First-principles data

clean Si(001)-2×1, with its top layer of As, neutral Pb atom on Si's site, 2.36 nm² cell by r²SCAN+rVV10 (remark: this method missed its lab check; includes a rearrangement of the surface) => segregation energy to the 3rd atomic layer from the 9th, under a dimer row (negative = energetically favored) 0.34 eV